Crystal  System  Theory  Ionization energy [eV]
GaSe  freestanding sheet  HSEsol  6.4